Simulation summary

Compound; Space group; Functional; Formation energy [eV atom⁻¹]
Gd2CoAl4Ge2; I4/mmm; r2SCAN meta-GGA; -0.7